First-principles data

Within r2SCAN, interstitial O in amorphous Ga-Zn oxide (Ga:Zn = 1:1) (at a site where it rests at charge 0 as a peroxide ion, with O bonded to Zn at 1.99 Å, Ga at 2.01 Å, and O bonded to Ga at 1.89 Å) (remark: a learned potential made the glass; not checked against measurements, and a related check on crystals missed; one site in one model; includes a lasting rearrangement of the glass) is found to have a transition level (0/2−) above E_v of 0.54 eV.

N-site F in InN was studied in HSE06 + a hydrogenic model with r²SCAN's band mass (remark: an unsure finite-size correction; this method missed its lab check), where its double donor level (2+/+) above E_v equals 0.66 eV, its double donor level (2+/+) below E_c equals 0.02 eV, its donor level (+/0) above E_v equals 0.68 eV and its donor level (+/0) below E_c equals 0.00 eV.

Within DD-RSH-CAM, Al-site Ti in zinc-blende AlP (remark: less sure for a partly filled d or f shell; this method missed its lab check) is found to have a donor level (+/0) above E_v of 0.89 eV, a donor level (+/0) below E_c of 1.60 eV, an acceptor level (0/−) above E_v of 2.17 eV and an acceptor level (0/−) below E_c of 0.32 eV.

Within DD-RSH-CAM, interstitial Ru in ScAl7N8 (Cm, monoclinic) (ordered alloy) (remark: a lower state may be missing; less sure for a partly filled d or f shell; a charge may not be stable; the carriers may be the host's own; this method missed its lab check) is found to have a transition level (4+/3+) above E_v of 0.07 eV and a transition level (4+/3+) below E_c of 5.94 eV.

Within rev-vdW-DF2, substitutional vanadium (V_Mo) in free-standing ML 2H-MoS2 at 4% tensile biaxial strain (remark: such values missed their lab check) is found to have an acceptor level (0/−) above E_v of 0.45 eV, an acceptor level (0/−) below E_c of 0.45 eV and an ε(0/-1) − E_vac of -5.49 eV.

O-site S in monoclinic HfO2 (3-coordinate O site, mean O–Hf bond length 2.08 Å, spin-only moments 0 μB (charge +6) and 1 μB (charge +5), charge +6 in a higher-lying local minimum) was studied in HISS (remark: it has rearranged away from the named sites; the same atoms are lower as another defect; one charge is never the lowest (negative U); an unsure charge correction; this method missed its lab check), where its transition level (6+/5+) above E_v equals 1.65 eV and its transition level (6+/5+) below E_c equals 4.92 eV.

Within HISS, As on Si's site next to a vacancy of C in 4H-SiC (P63mc) (on the hexagonal site of C and the hexagonal site of Si, net spin 1 μB at charge +2 and 0 μB at charge +1) (remark: this method missed its lab check) is found to have a double donor level (2+/+) above E_v of 1.20 eV and a double donor level (2+/+) below E_c of 2.48 eV.

Within G₀W₀@r²SCAN + r²SCAN relaxation energies, interstitial Co in cubic BAs (remark: a lower state may be missing; less sure for a partly filled d or f shell; not converged with the cell's size; not checked against measurements) is found to have an acceptor level (0/−) above E_v of 1.74 eV.

Within DD-RSH-CAM, Sn-site W in rutile SnO2 (remark: spin-orbit coupling matters here, and is left out; less sure for a partly filled d or f shell; the host's gap may be too wide) is found to have a double donor level (2+/+) above E_v of 2.74 eV and a double donor level (2+/+) below E_c of 1.40 eV.

Within dielectric-dependent range-separated hybrid r²SCAN, Au_W in free-standing monolayer 2H-WSe2 (remark: a charge is only barely stable; such values missed their lab check) is found to have a double acceptor level (−/2−) above E_v of 2.50 eV, a double acceptor level (−/2−) below E_c of 0.07 eV and an ε(-1/-2) − E_vac of -3.26 eV.

As on O's site in Si2ON2 (Cmc21) was studied in r²SCAN with HSE06 band edges (remark: an unsure finite-size correction; the host's gap may be too narrow; this method missed its lab check), where its triple donor level (3+/2+) above E_v equals 0.42 eV, its triple donor level (3+/2+) below E_c equals 6.20 eV, its double donor level (2+/+) above E_v equals 0.88 eV and its double donor level (2+/+) below E_c equals 5.73 eV.

Experimentally, GaN (wurtzite, P63mc) has a defect level above the valence band of 0.8 eV (for Hg, acceptor, Ga site) and a defect level above the valence band of 0.41 eV (for Hg, acceptor, Ga site). Ga-site Hg in GaN was studied in r²SCAN with HSE06 band edges (remark: the host's gap may be too narrow; this method missed its lab check), where its acceptor level (0/−) above E_v equals 0.93 eV and its acceptor level (0/−) below E_c equals 2.28 eV.

P on Ta's site in B-Ta2O5 (C2/c) was studied in HSE06 (remark: the host's gap is unsure), where its transition level (0/2−) above E_v equals 4.33 eV and its transition level (0/2−) below E_c equals 0.43 eV.

Within G₀W₀@r²SCAN + r²SCAN relaxation energies, interstitial As in cubic Y2O3 (Ia-3) (remark: a lower state may be missing; the host's gap may be too narrow; not converged with the cell's size; not checked against measurements) is found to have a transition level (+/−) above E_v of 3.85 eV and a transition level (−/3−) above E_v of 4.34 eV.

Be on Sn's site in free-standing monolayer 1T-SnS2 was studied in HSE06 (remark: one charge is never the lowest in HSE06 (negative U); such values missed their lab check), where its acceptor level (0/−) above E_v equals 2.54 eV, its acceptor level (0/−) below E_c equals -0.02 eV, its ε(0/-1) − E_vac equals -4.90 eV, its double acceptor level (−/2−) above E_v equals 2.00 eV, its double acceptor level (−/2−) below E_c equals 0.52 eV and its ε(-1/-2) − E_vac equals -5.44 eV.

Co on Al's site in wurtzite AlN (P63mc) (in its lowest form at each charge) was studied in HSE06 (remark: not checked against measurements), where its donor level (+/0) above E_v equals 0.56 eV, its pressure coefficient of the (+1/0) charge transition level with respect to the valence band edge equals 4 meV/GPa and its pressure dependence of the (+1/0) level depth below E_C, d(E_C − E_T)/dP equals 39 meV/GPa.

Within HSE06, amorphous indium gallium oxide (In:Ga = 2:1 in atomic ratio) with interstitial oxygen (site relaxing to a peroxide at q = 0, first O: d(O–In) = 2.26, 2.35 Å, second O: d(O–Ga) = 1.93 Å, d(O–In) = 2.21, 2.40 Å) (remark: a learned potential made the glass; not checked against measurements, and a related check on crystals missed; one site in one model; includes a lasting rearrangement of the glass) is found to have a transition level (0/2−) above E_v of 1.38 eV.

When Ga2O3 (β, C2/m) is measured, the defect level above the valence band is 1.05 eV (for Mg, acceptor, peak specific to Mg doping, approximate, PICTS). Ga-site Mg in beta-Ga2O3 (6-fold O-coordinated Ga site, mean distance 2.00 Å, total magnetic moment 1 μB for q = 0 and 0 μB for q = -1) was studied in HSE06 (remark: this level is far from its measurements), where its acceptor level (0/−) above E_v equals 0.79 eV and its acceptor level (0/−) below E_c equals 3.41 eV.

Within HSE06, Si on O's site in HfZrO4 (P21) (an ordered alloy, on the 2a site with 2 Zr + 1 Hf + 1 O neighbours at a mean 2.21 Å) (remark: the host's gap may be too narrow) is found to have a transition level (0/2−) above E_v of 4.63 eV and a transition level (0/2−) below E_c of 1.11 eV.

Within r2SCAN, interstitial H next to interstitial H in HfSiO4 (I41/amd, tetragonal) (lowest formation energy configuration for each q) (remark: not checked against measurements) is found to have a transition level (0/2−) above E_v of 4.64 eV, a pressure coefficient of the (0/-2) charge transition level with respect to the valence band edge of 5 meV/GPa and a pressure dependence of the (0/-2) level depth below E_C, d(E_C − E_T)/dP of 20 meV/GPa.

Nb_Mo in free-standing monolayer 2H-MoTe2 was studied in rev-vdW-DF2 (remark: such values missed their lab check), where its acceptor level (0/−) above E_v equals 0.34 eV, its acceptor level (0/−) below E_c equals 0.77 eV and its ε(0/-1) − E_vac equals -4.74 eV.

Within G₀W₀@r²SCAN + r²SCAN relaxation energies, Y-site Ni in YAl3N4 (Cm, monoclinic) (ordered alloy) (remark: less sure for a partly filled d or f shell; a charge may not be stable; the carriers may be the host's own; the host's gap may be too narrow; not converged with the cell's size; not checked against measurements) is found to have a triple donor level (3+/2+) above E_v of 0.20 eV.

Within HISS, a vacancy on the N sublattice in β-Si3N4 (3-fold Si-coordinated N site, mean distance 1.74 Å, total magnetic moment 1 μB for q = -2 and 0 μB for q = -3) (remark: this method missed its lab check) is found to have a triple acceptor level (2−/3−) above E_v of 6.09 eV and a triple acceptor level (2−/3−) below E_c of 0.54 eV.

Interstitial C in quartz (SiO2) (P3221, trigonal) (total spin moment of 1 μB in the +1 charge state and 0 μB in the 0 charge state) was studied in DD-r²SCAN (remark: one charge is never the lowest (negative U); the same atoms are lower as another defect), where its donor level (+/0) above E_v equals 4.25 eV and its donor level (+/0) below E_c equals 6.33 eV.

N2 substituting for S in freestanding monolayer 2H-WS2 was studied in r²SCAN+rVV10+SOC (remark: the same atoms are lower as another defect; such values missed their lab check), where its donor level (+/0) above E_v equals -0.24 eV, its donor level (+/0) below E_c equals 1.95 eV, its ε(+1/0) − E_vac equals -5.96 eV, its acceptor level (0/−) above E_v equals 1.85 eV, its acceptor level (0/−) below E_c equals -0.14 eV and its ε(0/-1) − E_vac equals -3.87 eV.

substitutional N at the O site in a-InGaZnO with In:Ga:Zn = 3:1:2 (O site, originally CN = 3 with r(O–In) = 2.07, 2.13, 2.15 Å) was studied in HSE06 (remark: a learned potential made the glass; not checked against measurements, and a related check on crystals missed; one site in one model; includes a lasting rearrangement of the glass), where its transition level (+/−) above E_v equals 2.22 eV.

Interstitial F in zinc-blende BP (F-43m) was studied in G₀W₀@r²SCAN + r²SCAN relaxation energies (remark: a lower state may be missing; not converged with the cell's size; not checked against measurements), where its donor level (+/0) above E_v equals 1.28 eV.

Ag on Zr's site in monoclinic ZrO2 (P21/c) (in its lowest form at each charge) was studied in DD-r²SCAN (remark: not checked against measurements), where its double acceptor level (−/2−) above E_v equals 2.36 eV, its pressure coefficient of the (-1/-2) charge transition level with respect to the valence band edge equals 28 meV/GPa and its pressure dependence of the (-1/-2) level depth below E_C, d(E_C − E_T)/dP equals -26 meV/GPa.

Hf_Se in free-standing monolayer 1T-HfSe2 was studied in dielectric-dependent range-separated hybrid r²SCAN (remark: the same atoms are lower as another defect; such values missed their lab check), where its donor level (+/0) above E_v equals 1.34 eV, its donor level (+/0) below E_c equals 0.72 eV, its ε(+1/0) − E_vac equals -5.15 eV, its acceptor level (0/−) above E_v equals 1.74 eV, its acceptor level (0/−) below E_c equals 0.32 eV and its ε(0/-1) − E_vac equals -4.76 eV.

Within r2SCAN, interstitial H next to interstitial O in InGaZnO4 (P2/m) (with its cations ordered, net spin 1 μB at charge 0 and 0 μB at charge -1) (remark: one charge is never the lowest (negative U); this method missed its lab check) is found to have an acceptor level (0/−) above E_v of 0.61 eV and an acceptor level (0/−) below E_c of 1.18 eV.

Within HSE06, Cd at a substitutional site in diamond (C) (remark: the host's gap may be too narrow) is found to have a donor level (+/0) above E_v of 1.63 eV, a donor level (+/0) below E_c of 3.67 eV, an acceptor level (0/−) above E_v of 2.51 eV and an acceptor level (0/−) below E_c of 2.79 eV.

Interstitial W in In4AsP3 (P-43m) (an ordered alloy) was studied in r²SCAN+rVV10 with HSE06 band edges (remark: a lower state may be missing; spin-orbit coupling matters here, and is left out; less sure for a partly filled d or f shell), where its double donor level (2+/+) above E_v equals 0.75 eV, its double donor level (2+/+) below E_c equals 0.40 eV, its donor level (+/0) above E_v equals 1.03 eV and its donor level (+/0) below E_c equals 0.11 eV.